First-principles data

Pt₃Ti, slab cut parallel to the (111) plane, ca. 9 Å thick; DFT-PBEsol; lattice constant a 5.515 angstrom; average nearest-neighbour interatomic distance 2.625 angstrom; out-of-plane distance between the outermost atoms 6.754 angstrom
AlN₄ScY₂ (R3m); PET-OMAD-S (machine-learned potential); lowest zone-centre optic mode frequency (negative when imaginary) 115.3 cm⁻¹
NbP₂Ta (Pmm2), (010) surface plane, 8.3 Å slab; SevenNet-0 (machine-learned potential); surface formation energy 2.11 J/m²
α-quartz O₂Si (P3₁21), (0001) surface plane, 5.5 Å slab; HSE06@PBE; theoretical energy gap 5.40 eV [expt.: bulk O2Si (quartz, P3121): band gap = 9.0 eV (approximate)]
4H-S₂Sn (P6₃mc), nanosheet, layer count 1; MACE-MPA-0+D3(BJ) (machine-learned potential); formation enthalpy -0.46 eV/atom
CuLi₂S₄V (P4̄2m); LAK; hole eff. mass (directional harmonic avg.) 1.805 m₀
Ga₂InSb₃ (I4̄m2), (100) surface plane, 8.9 Å slab; SCAN; ionisation energy 4.60 eV
Cd₂S₃Se₂Zn₃ (Cm), sulfur-site arsenic (As_S) (next to 4 Zn), 1/9 substitution; DFT-PBE; lattice constant a 7.031 angstrom; length of lattice vector b 4.058 angstrom; unit cell dimension c 16.94 angstrom; average nearest-neighbor distance at the 4-coordinate dopant site 2.455 angstrom; ΔV/V (per-atom volumes) 0.971 %
BaO₆PbTi₂ (I4mm); DFT-r2SCAN; formation enthalpy -3.00 eV/atom
AlGaN₂ (P3m1), neutral native gallium interstitial (Gaᵢ), 36-site supercell; PW91; total magnetic moment per cell 1 μB; maximum site-projected spin moment 0.244 μB
Ga6TeSe2S3, sheet; DFT-r2SCAN (remark: doubtful: the cell and its end members may not have kept one structure); mixing energy relative to isostructural Ga₂TeS and Ga₂SeS sheets -3.251 meV/atom
HfPtSe₃Te (Pm), nanosheet, 2-layer stack; r²SCAN+rVV10 (remark: doubtful); electron affinity (EA) 4.68 eV
InGaSeTe, sheet; PBEsol+D3(BJ) (remark: doubtful); electron affinity (EA) 4.48 eV
N₈O₆Sc₃Si₆Y (Cm); DFT-PBEsol; formation enthalpy -2.11 eV/atom
diamond cubic Sn, (110) surface plane, 4.7 Å thick hydrogen-passivated film; r²SCAN+rVV10; ionisation energy 5.09 eV
CaH₂ (Fm3̄m), (110) surface plane, 22.8 Å slab; DFT-HSE06; theoretical minimum direct energy gap 1.291 eV
Al₂AsP (P4̄m2), (100) surface plane, 6.0 Å slab; PBE+D3; theoretical energy gap 0.37 eV
O₂V, slab cut parallel to the (100) plane, ~9 Å thick, outermost O replaced by Se; DFT-PBEsol; E_vac − EF 5.22 eV
SnHgSe2 (Cm); HSE06@PBE; theoretical minimum direct energy gap 0.891 eV
rutile O₂Sn (P4₂/mnm), (100) surface plane, 7.2 Å slab; DFT-r2SCAN; electron affinity (EA) 6.35 eV [expt.: O2Sn (P42/mnm): electron affinity = 4.8 eV]
betaII-Li₃O₄V, neutral copper interstitial (Cuᵢ), 32-atom supercell, elemental reference states; DFT-PBEsol; E_f 3.19 eV
Pb₂SSe (R3̄m), (112̄0) surface plane, 4.3 Å slab; DFT-PBEsol; ionisation energy 4.85 eV
H2FeO2 (P-3m1), sheet, 2 layers; HSE03; maximum site-projected spin moment 3.688 μB
Ni (Fm3̄m), (111) surface plane, 16.0 Å slab; DFT-PBE (remark: doubtful: it includes the strain energy of another functional's geometry); surface formation energy 1.94 J/m² [expt.: Ni (Fm-3m): mean surface energy = 2.28 J/m²]